DFT results

| Formula | System | Theory | Remark | Result |
|---|---|---|---|---|
| an O vacancy near the interface of amorphous SiO2 on amorphous InGaZnO4 (model 2) | 6.6 Å into the amorphous InGaZnO4 from interface 1, at a site bonded to 3 Ga + 1 In | DFT-HSE06 | one site in one model; a metastable level; the glass itself may hold the carrier; a nearby site is lower; a lower state of another sort isn't counted; a lower structure may be missing; this method missed its lab check | transition level above valence band of amorphous InGaZnO4 (+2/+1) 2.55 eV; transition level below conduction band of amorphous InGaZnO4 (+2/+1) 0.08 eV; transition level above valence band of amorphous SiO2 (+2/+1) 3.99 eV; transition level below conduction band of amorphous SiO2 (+2/+1) 3.48 eV |
| V_O near the a-Al2O3/a-InGaZnO4 interface | within non-crystalline InGaZnO4, 2.5 Å from interface no. 2 | DFT-HSE06 | one site in one model; the glass itself may hold the carrier; a nearby site is lower; a lower state of another sort isn't counted; a lower structure may be missing; this method missed its lab check | transition level above valence band of amorphous InGaZnO4 (+2/0) 2.23 eV |
| an O vacancy near the interface of amorphous HfO2 on amorphous InGaZnO4 | 1.0 Å into the amorphous InGaZnO4 from interface 1 | DFT-r2SCAN | one site in one model; one charge is only metastable; the glass itself may hold the carrier; the same calculation in HSE06 missed its lab check | transition level above valence band of amorphous InGaZnO4 (+1/0) 1.66 eV |